- Cu3TbTe3 (R-3): r2SCAN+rVV10 calculated density 7.42 g/cm3, signed distance to the hull of all other phases (positive above) 39 meV/atom [experimental value: Cu3TbTe3 (trigonal, P-3): density = 7.252 g/cm³ (X-ray)]
- Ta3Sb5O15 (Pnc2): r2SCAN+rVV10 calculated density 7.00 g/cm3, signed distance to the hull of all other phases (positive above) 72 meV/atom, cohesive energy of the solid 5.73 eV per atom
- Cu4Zr3Ge4 (Immm): r2SCAN calculated density 7.86 g/cm3, signed distance to the hull of all other phases (positive above) 16 meV/atom, cohesive energy of the solid 4.90 eV per atom, total DOS at the Fermi energy 0.44 per eV per atom
- Al2MgSi2 (P-3m1): r2SCAN calculated density 2.34 g/cm3, signed distance to the hull of all other phases (positive above) 35 meV/atom, total DOS at the Fermi energy 0.13 per eV per atom
- AlSc2B2 (Cmmm): r2SCAN calculated density 3.41 g/cm3, signed distance to the hull of all other phases (positive above) 42 meV/atom, cohesive energy of the solid 5.50 eV per atom, total DOS at the Fermi energy 0.26 per eV per atom
- rutile VO2 (P4_2/mnm): r2SCAN calculated density 4.72 g/cm3, signed distance to the hull of all other phases (positive above) 14 meV/atom, cohesive energy of the solid 6.08 eV per atom, total DOS at the Fermi energy 0.43 per eV per atom [experimental value: density = 4.65 g/cm³ (tetragonal, theoretical density); VO2 (monoclinic, P21/c): cohesive energy = 5.9241 eV per atom (0 K)]
- KHoO2 (R-3m): r2SCAN calculated density 6.22 g/cm3, signed distance to the hull of all other phases (positive above) -156 meV/atom [experimental value: density = 6.11 g/cm³ (α-NaFeO2 type, powder, directly measured, not X-ray density)]
- Fe2Lu3Ge7 (Cmmm): r2SCAN calculated density 8.90 g/cm3, signed distance to the hull of all other phases (positive above) 84 meV/atom, cohesive energy of the solid 4.51 eV per atom, total DOS at the Fermi energy 0.48 per eV per atom
- Al2TeSe2 (I41md): r2SCAN calculated density 3.90 g/cm3, signed distance to the hull of all other phases (positive above) -21 meV/atom, cohesive energy of the solid 3.78 eV per atom
- Mn2NdSi2 (I4/mmm): r2SCAN calculated density 5.80 g/cm3, signed distance to the hull of all other phases (positive above) -82 meV/atom, total DOS at the Fermi energy 0.63 per eV per atom
- TiSn15Te16 (Im-3m): r2SCAN+rVV10 calculated density 6.41 g/cm3, signed distance to the hull of all other phases (positive above) 32 meV/atom, cohesive energy of the solid 3.32 eV per atom, total DOS at the Fermi energy 0.01 per eV per atom
- TaHfN2 (P4/mmm): r2SCAN+rVV10 calculated density 14.62 g/cm3, signed distance to the hull of all other phases (positive above) 214 meV/atom, cohesive energy of the solid 7.66 eV per atom, total DOS at the Fermi energy 0.38 per eV per atom
- BeTaB (P6_3/mmc): r2SCAN calculated density 11.26 g/cm3, signed distance to the hull of all other phases (positive above) 18 meV/atom, cohesive energy of the solid 6.69 eV per atom, total DOS at the Fermi energy 0.08 per eV per atom
- Y3LaS6 (P2_1/m): r2SCAN calculated density 4.12 g/cm3, signed distance to the hull of all other phases (positive above) -11 meV/atom, cohesive energy of the solid 5.86 eV per atom
- Zr2Y2N3 (C2/m): r2SCAN calculated density 6.16 g/cm3, signed distance to the hull of all other phases (positive above) 43 meV/atom, cohesive energy of the solid 6.53 eV per atom, total DOS at the Fermi energy 0.34 per eV per atom
- D03 WTa3: r2SCAN calculated density 17.36 g/cm3, signed distance to the hull of all other phases (positive above) 24 meV/atom, cohesive energy of the solid 8.00 eV per atom, total DOS at the Fermi energy 0.98 per eV per atom
- IrMnSi (Pnma): r2SCAN calculated density 10.71 g/cm3, signed distance to the hull of all other phases (positive above) -124 meV/atom, cohesive energy of the solid 5.71 eV per atom, total DOS at the Fermi energy 0.05 per eV per atom
- In2Ge2O7 (Fd-3m): r2SCAN calculated density 7.00 g/cm3, signed distance to the hull of all other phases (positive above) -8 meV/atom, cohesive energy of the solid 4.79 eV per atom
- Ag3Zr2 (P4/nmm): r2SCAN+rVV10 calculated density 8.81 g/cm3, signed distance to the hull of all other phases (positive above) 13 meV/atom, cohesive energy of the solid 4.38 eV per atom, total DOS at the Fermi energy 0.31 per eV per atom
- BaRuO4 (P21/c): r2SCAN calculated density 4.85 g/cm3, signed distance to the hull of all other phases (positive above) 2 meV/atom, cohesive energy of the solid 5.09 eV per atom
- Cd2MgS3 (Cmc2_1): r2SCAN calculated density 3.91 g/cm3, signed distance to the hull of all other phases (positive above) 8 meV/atom, cohesive energy of the solid 3.21 eV per atom
- Sb3AsTe6 (R3m): r2SCAN calculated density 6.08 g/cm3, signed distance to the hull of all other phases (positive above) 10 meV/atom, cohesive energy of the solid 2.50 eV per atom
- Heusler Co2MnSi (Fm-3m): r2SCAN calculated density 7.66 g/cm3, signed distance to the hull of all other phases (positive above) -72 meV/atom, cohesive energy of the solid 4.83 eV per atom, total DOS at the Fermi energy 0.28 per eV per atom
- IrGe32Si31 (P-43m): r2SCAN calculated density 4.12 g/cm3, signed distance to the hull of all other phases (positive above) 59 meV/atom, cohesive energy of the solid 4.28 eV per atom, total DOS at the Fermi energy 0.12 per eV per atom
- Er3Tb2Ge4 (P2_1/c): r2SCAN calculated density 8.70 g/cm3, signed distance to the hull of all other phases (positive above) -8 meV/atom, total DOS at the Fermi energy 0.41 per eV per atom
- MnCuCsF6 (C2/c): r2SCAN calculated density 4.33 g/cm3, signed distance to the hull of all other phases (positive above) -2 meV/atom, cohesive energy of the solid 4.08 eV per atom
- TbRbTe2 (R-3m): r2SCAN+rVV10 calculated density 5.62 g/cm3
- GdSeI (Pmmn): r2SCAN+rVV10 calculated density 5.59 g/cm3, signed distance to the hull of all other phases (positive above) 7 meV/atom, cohesive energy of the solid 4.72 eV per atom
- Bi2Ni (C2/m): r2SCAN+rVV10 calculated density 11.24 g/cm3, signed distance to the hull of all other phases (positive above) 1 meV/atom, cohesive energy of the solid 3.33 eV per atom, total DOS at the Fermi energy 0.45 per eV per atom
- CaGeN2 (I-42d): r2SCAN calculated density 4.44 g/cm3, signed distance to the hull of all other phases (positive above) 6 meV/atom, cohesive energy of the solid 4.67 eV per atom
- ScBiSe3 (P2_1/m): r2SCAN+rVV10 calculated density 5.95 g/cm3, signed distance to the hull of all other phases (positive above) 35 meV/atom, cohesive energy of the solid 4.15 eV per atom
- Cs2KAuGe4 (Pmmn): r2SCAN calculated density 4.68 g/cm3, signed distance to the hull of all other phases (positive above) 14 meV/atom, cohesive energy of the solid 2.97 eV per atom